First-principles data

WMo2VO8 (Pmm2) by rev-vdW-DF2 => heat of formation -2.14 eV/atom
Cu3Al3N2F6 (P-4m2, #115) by LDA (remark: doubtful: it includes the strain energy of another functional's geometry) => heat of formation -1.89 eV/atom
PdSb (P63/mmc, #194), starting from the wurtzite structure by PET-OMat-S (machine-learned potential) => heat of formation -0.19 eV/atom
RuCoAg2 (Fm-3m) by r2SCAN (remark: doubtful: it includes the strain energy of another functional's geometry) => heat of formation 0.71 eV/atom
AgCuIn4 (I422, #97) by PBEsol => heat of formation -0.02 eV/atom
Sn3As4 (P63/m, #176) by PBE => heat of formation 0.15 eV/atom
ordered Ge0.2Si0.8C (R3m, #160) by SevenNet-0 (machine-learned potential) => heat of formation -0.14 eV/atom
Ge9Si7 (Cm) by AM05 => heat of formation 0.02 eV/atom
Al2ZnO4 (R3m, #160) by MACE-MPA-0 (machine-learned potential) => heat of formation -2.63 eV/atom; vs experiment: Al2ZnO4 (cubic, Fd-3m): formation enthalpy -2071.1 kJ/mol (298 K)
CaCd2ZnO4 (P3m1, #156) by PBE => heat of formation -1.51 eV/atom
Ce2BaSnO6 (R3, #146) by MACE-MPA-0+D3(BJ) (machine-learned potential) => heat of formation -2.99 eV/atom
W2HfSnSe8 (C2/m, #12) by PET-MAD-S 1.6 (machine-learned potential) => heat of formation -0.62 eV/atom